First-principles data

At the rev-vdW-DF2 level, hexagonal HgSnS2 (P-6m2) shows a ΔH_f of -0.15 eV atom⁻¹. At the r²SCAN level, monoclinic W2TiSi3 (Cm) shows a ΔH_f of -0.29 eV atom⁻¹. At the PBE+D3(BJ) level, rhombohedral Ga3Al2P5 (R3m) (remark: doubtful: it includes the strain energy of another functional's geometry) shows a ΔH_f of -0.47 eV atom⁻¹. At the r²SCAN level, rhombohedral Ga4Ge (R-3m) (remark: doubtful: it includes the strain energy of another functional's geometry) shows a ΔH_f of 0.12 eV atom⁻¹. According to PBEsol, monoclinic InSn (C2/m) has a ΔH_f of 0.00 eV atom⁻¹. According to PBE, trigonal PbHgSeTe (P3m1) has a ΔH_f of -0.22 eV atom⁻¹. At the PBEsol+D3 level, In2GaAlO6 (P-6m2) shows a ΔH_f of -2.14 eV atom⁻¹. In experiments on VN (Fm-3m), the formation enthalpy is -217.3 kJ/mol (B1). According to rSCAN, rock-salt VN (Fm-3m) (remark: doubtful: it includes the strain energy of another functional's geometry) has a ΔH_f of -1.18 eV atom⁻¹. At the optB88-vdW level, monoclinic ReSeTe (Pm) shows a ΔH_f of -0.04 eV atom⁻¹. In the lab, BiSe (P-3m1) shows a formation enthalpy of -48.1 kJ/mol, or -0.249 eV/atom (298.15 K, direct synthesis calorimetry). According to r2SCAN+D3(BJ), monoclinic bismuth monoselenide (P21/c) (remark: doubtful: it includes the strain energy of another functional's geometry) has a ΔH_f of -0.21 eV atom⁻¹. According to PBEsol+D3, orthorhombic Ga6PAs3Sb2 (Pmm2) has a ΔH_f of -0.24 eV atom⁻¹. According to MACE-MPA-0 (machine-learned potential), LaTi2BiO6 (R32) has a ΔH_f of -2.77 eV atom⁻¹. At the PBE+U level, orthorhombic RbLiVO3 (Cmcm) shows a ΔH_f of -2.37 eV atom⁻¹. According to SevenNet-0 (machine-learned potential), half-Heusler ScPtSb has a ΔH_f of -1.19 eV atom⁻¹. According to WC, cubic CsRbHfCl6 (F-43m) (remark: doubtful: it includes the strain energy of another functional's geometry) has a ΔH_f of -2.07 eV atom⁻¹. At the MACE-MPA-0 (machine-learned potential) level, WC-type chromium monocarbide (P-6m2) shows a ΔH_f of 0.05 eV atom⁻¹. At the PBE level, monoclinic In3Li5O4 (C2/m) shows a ΔH_f of -1.14 eV atom⁻¹. According to r2SCAN+D3(BJ), trigonal In4Ga4SSe7 (P3m1) has a ΔH_f of -0.65 eV atom⁻¹. According to PBEsol, monoclinic InAl3As2P2 (C2) has a ΔH_f of -0.43 eV atom⁻¹. At the MACE-MPA-0 (machine-learned potential) level, tetragonal SrCaHf2O6 (P4/mmm) shows a ΔH_f of -3.46 eV atom⁻¹. According to PET-OMat-S (machine-learned potential), trigonal SnPd4Te5Se5 (P3m1) (remark: doubtful: it includes the strain energy of another functional's geometry) has a ΔH_f of -0.25 eV atom⁻¹. When FeSO4 (Cmcm) is measured, the formation enthalpy is -928.85 kJ/mol (298 K). At the PBEsol level, orthorhombic iron(II) sulfate (Cmcm) shows a ΔH_f of -1.28 eV atom⁻¹. At the PBEsol level, tetragonal SnGe3 (P-4m2) shows a ΔH_f of 0.04 eV atom⁻¹. At the SevenNet-l3i5 (machine-learned potential) level, ZrAlN2 (P-3m1) shows a ΔH_f of -1.02 eV atom⁻¹. At the RPBE level, trigonal PbSi5 (P3m1) shows a ΔH_f of 0.23 eV atom⁻¹. At the SCAN level, PdIrGe (P4/nmm) shows a ΔH_f of -0.29 eV atom⁻¹. According to r²SCAN, tetragonal Sb2Ba2CuO6 (I4/mmm) (remark: doubtful: it includes the strain energy of another functional's geometry) has a ΔH_f of -1.70 eV atom⁻¹. At the r²SCAN level, rhombohedral Zn5S4Te (R3m) (remark: doubtful: it includes the strain energy of another functional's geometry) shows a ΔH_f of -0.84 eV atom⁻¹. According to MACE-MPA-0 (machine-learned potential), hexagonal WReSe4 (P-6m2) (remark: doubtful: it includes the strain energy of another functional's geometry) has a ΔH_f of -0.30 eV atom⁻¹. At the rev-vdW-DF2 level, trigonal YAlB2N4 (P3m1) shows a ΔH_f of -0.44 eV atom⁻¹. At the MACE-MPA-0 (machine-learned potential) level, cubic OsZr (Pm-3m) shows a ΔH_f of -0.52 eV atom⁻¹. According to rVV10, orthorhombic SnMo3Se2Te6 (Imm2) has a ΔH_f of -0.15 eV atom⁻¹.